First-principles data

We ran r2SCAN on SrCo2Ga9 (P6/mmm) and found that its Vzz(Sr) is -1.15 ×10²¹ V/m², its Sr-site field-gradient asymmetry parameter is 0.00, its magnitude of the Sr quadrupole coupling constant is 8.47 MHz, its max. NQR freq. (Sr) is 1.41 MHz, its Vzz(Co) is -1.94 ×10²¹ V/m² and its Co-site field-gradient asymmetry parameter is 0.00.